BaSO3 (P21/m): theory against experiment

### Density
| source | value | notes |
|---|---|---|
| expt. | 4.44 g/cm³ | - |
| r²SCAN | 4.41 g/cm³ | calculated |
| PBEsol | 4.537 g/cm³ | calculated |
| PBE | 4.25 g/cm³ | calculated |
| PBE0 | 4.38 g/cm³ | calculated |
| HSE06 | 4.36 g/cm³ | calculated |
| r2SCAN+rVV10 | 4.51 g/cm³ | calculated |

### Formation energy
| source | value | notes |
|---|---|---|
| expt. | -282.6 kcal/mol, or -2.451 eV/atom | formation enthalpy, 298 K |
| PBEsol | -2.318 eV/atom | calculated |
| HSE06 | -2.254 eV/atom | calculated |
| MACE-MPA-0+D3(BJ) (machine-learned potential) | -2.455 eV/atom | calculated |
| r2SCAN+rVV10 | -2.422 eV/atom | calculated |
| SevenNet-0 (machine-learned potential) | -2.225 eV/atom | calculated |
| r²SCAN | -2.364 eV/atom | calculated |
| SevenNet-l3i5 (machine-learned potential) | -2.196 eV/atom | calculated |
| PBE0 | -2.27 eV/atom | calculated |
| LDA | -2.68 eV/atom | calculated |
| PBE | -2.172 eV/atom | calculated |